At the HSE06@PBE level, MgZnO2 in R3m (-1.6% biaxial strain in the (0001) plane) shows a calculated energy gap of 3.38 eV. Experimentally, Mg0.5Zn0.5O (alloy) has a band gap of 4.5 eV (film, metastable solid solution).
According to GW (G0W0@PBEsol), SnSiO4 in Cmmm (+2% biaxial strain in the (001) plane, other dimensions held) has a calculated energy gap of 3.58 eV.
According to GW (G0W0@PBE), zinc-blende silicon carbide (under biaxial strain of +1% in the (111) plane) has a calculated energy gap of 2.15 eV. Experiment gives unstrained SiC (3C, F-43m) a band gap of 2.23 eV (300 K).
At the HSE06 hybrid DFT level, a nanosheet of BiSb3Se2Te4 shows a calculated energy gap of 1.01 eV.
According to HSE03, HfSnSi2O8 in I-4m2 has a calculated energy gap of 4.10 eV.
According to r2SCAN meta-GGA, α-lithium nitride (+0.5% strain applied along the [0001] axis) has a calculated energy gap of 1.37 eV. Measurements on unstrained Li3N (P6/mmm) find a band gap of 2.2 eV (300 K).
According to HSE06@PBE, Be2GaN2Cl in P-6m2 (keeping the Be2LuN2Cl lattice) has a calculated energy gap of 1.95 eV.
At the DFT (PBEsol) level, ordered Sn0.25Ge0.25Si0.5O2 in P2/m shows a calculated energy gap of 2.43 eV.